Computed values

revPBE gives MnNiF4 [Cmmm] a total magnetic moment per atom of 0.50 Bohr magnetons per atom.